Simulation summary

Ti6Ge5 (1 1 0) (Ibam) (Ge termination above Ge and Ge) was studied in r2SCAN, where its vacuum work function equals 4.8 eV.
Within r2SCAN, Y3AlN (1 1 0) (Pm-3m) (half a plane of Y termination above YAlN) is found to have a vacuum work function of 2.6 eV.
ThIr2Si2 (1 1 2) (P4/nmm) (IrSi termination above Th2Ir2Si2) was studied in r2SCAN, where its vacuum work function equals 4.1 eV.
Ba2SrSnO (1 0 1) (Imma) (Sr termination above Ba2O2) was studied in r2SCAN+rVV10, where its vacuum work function equals 2.8 eV.
LaPtSi2 (0 0 1) (Cmcm) (LaPtSi2 termination above LaPtSi2) was studied in r2SCAN, where its vacuum work function equals 3.8 eV.
V6SiSb (1 1 1) (Pm-3) (Si termination above 3 V) was studied in r2SCAN, where its vacuum work function equals 4.2 eV.
ordered W0.25Mo0.75 (0 1 1) (Immm) (Mo termination above Mo and W) was studied in r2SCAN, where its vacuum work function equals 3.8 eV.
Within r2SCAN, SrAuZn2Al (0 1 1) (Imm2) (half a plane of Sr termination above Zn) is found to have a vacuum work function of 3.0 eV.